AuBS2 (space group I-42d, tetragonal) | DFT (r2SCAN) (remark: without LO-TO splitting) | highest Γ-point phonon frequency: 620 cm⁻¹
ordered ZrS1.5Te0.5 (space group P3m1, trigonal), biaxially strained by +0.5% in the (0001) plane | rVV10 (remark: without LO-TO splitting) | highest Γ-point phonon frequency: 311 cm⁻¹
Pb3Sn2S4Se (space group R3m), +1.6% biaxial strain in the (0001) plane, other dimensions held | DFT (r2SCAN) | smallest first-neighbour distance of sulfur: 2.955 Å | first-shell S bond distance (max.): 3.040 Å
Mo4Si3Ge (space group C2/m) | PET-MAD-S 1.6 (machine-learned potential) | volume per atom: 14.8 A^3/atom
ZrTaSnSe6 (space group P3m1, trigonal) | rVV10 | volume per atom: 25.3 A^3/atom
MgTaN2 (space group R-3m, rhombohedral) | PET-OMat-S (machine-learned potential) | elastic stiffness constant C44: 115.5 GPa | VRH Poisson's ratio: 0.232 | longitudinal wave velocity of the polycrystalline aggregate: 6.544 km/s | isotropic aggregate V_S: 3.866 km/s | Debye temperature Θ_D from the average sound velocity: 581.2 K
Au4AgIn (space group C2/m) | DFT (PBEsol) | min. optical phonon freq. at Γ (imag. as negative): 52.93 cm⁻¹
pyrite-type MgSe2 (space group Pa-3, cubic) | DFT (r2SCAN) | Hill-averaged shear modulus G_H: 34.03 GPa | Hill-averaged Young's modulus: 84.78 GPa | elastic stiffness constant C11: 100.2 GPa | elastic stiffness constant C12: 33.30 GPa | elastic stiffness constant C44: 34.43 GPa